Calculated properties

[DFT-PBEsol] MgCuAl (Imma, No. 74): frequency of the lowest Γ-point optical mode (negative values denote imaginary frequencies) = 92.20 cm⁻¹
[DFT-r2SCAN] AgMg2AlSe4 (I-42m): frequency of the lowest Γ-point optical mode (negative values denote imaginary frequencies) = 47.54 cm⁻¹, average high-frequency dielectric constant = 5.043, average lattice thermal conductivity at 300 K = 2.691 W m⁻¹ K⁻¹, lattice thermal conductivity perpendicular to the c axis at 300 K = 2.648 W m⁻¹ K⁻¹, κL along the c axis at 300 K = 2.777 W m⁻¹ K⁻¹, isotopically pure lattice thermal conductivity κ_pure at 300 K, averaged over x, y and z = 2.726 W m⁻¹ K⁻¹
[HISS] SrMgPd₂ (R3̄m, No. 166): frequency of the lowest Γ-point optical mode (negative values denote imaginary frequencies) = 81.15 cm⁻¹
[DFT-r2SCAN] Mg3ZrTi2Pd6 (Immm): frequency of the lowest Γ-point optical mode (negative values denote imaginary frequencies) = 57.56 cm⁻¹
[DFT-PBEsol] Ga2AlBSb4 (P3m1), -1% biaxial strain in the (0001) plane: frequency of the lowest Γ-point optical mode (negative values denote imaginary frequencies) = 34.67 cm⁻¹
[PET-OMat-S (machine-learned potential)] Sc2AgZn (Cmcm): frequency of the lowest Γ-point optical mode (negative values denote imaginary frequencies) = 44.76 cm⁻¹
[DFT-HSE06] TiV₂SiC₄ (P3m1, No. 156), constrained to the TiMo₂SiC₄ lattice: frequency of the lowest Γ-point optical mode (negative values denote imaginary frequencies) = 135.7 cm⁻¹
[r2SCAN+D3(BJ)-ATM] ScHfTaO6 (P42nm): frequency of the lowest Γ-point optical mode (negative values denote imaginary frequencies) = 64.41 cm⁻¹, average high-frequency dielectric constant = 4.667, isotropically averaged refractive index n(λ → ∞) = 2.160, Δn (ne − no) = 0.118
[DFT-r2SCAN] monoclinic AgCNS (remark: doubtful: it relaxed to a cell whose proportions differ from the given one's by over 8%): frequency of the lowest Γ-point optical mode (negative values denote imaginary frequencies) = 23.23 cm⁻¹, average high-frequency dielectric constant = 4.404, isotropically averaged refractive index n(λ → ∞) = 2.099
[PET-MAD-S 1.6+D3(BJ) (machine-learned potential)] C₃BrN (P2₁/m, No. 11), at 1 gigapascals: frequency of the lowest Γ-point optical mode (negative values denote imaginary frequencies) = 31.23 cm⁻¹
[DFT-PBEsol] ordered Ge₀.₇₅Sn₀.₂₅O₂ (Cmmm, No. 65): frequency of the lowest Γ-point optical mode (negative values denote imaginary frequencies) = 130.3 cm⁻¹, average lattice thermal conductivity at 300 K = 24.44 W m⁻¹ K⁻¹, isotopically pure lattice thermal conductivity κ_pure at 300 K, averaged over x, y and z = 25.49 W m⁻¹ K⁻¹
[DFT-r2SCAN] Ruddlesden-Popper dibarium stannate, +3% shear deformation between [001] and [100]: frequency of the lowest Γ-point optical mode (negative values denote imaginary frequencies) = 90.48 cm⁻¹
[DFT-PBEsol] scheelite calcium tungsten oxide, +1.12% shear deformation between [110] and [001]: frequency of the lowest Γ-point optical mode (negative values denote imaginary frequencies) = 76.54 cm⁻¹
[DFT-HSE06] Ga2AlB3N2P4 (Cm): frequency of the lowest Γ-point optical mode (negative values denote imaginary frequencies) = 97.43 cm⁻¹
[r2SCAN+D3(BJ)] CNH6F (R3m), +1% biaxial strain in the (0001) plane: frequency of the lowest Γ-point optical mode (negative values denote imaginary frequencies) = 121.8 cm⁻¹
[SevenNet-l3i5 (machine-learned potential)] Pb₂GeSSe₂ (Imm2, No. 44), constrained to the Pb₂SnSSe₂ lattice: frequency of the lowest Γ-point optical mode (negative values denote imaginary frequencies) = -112.7 cm⁻¹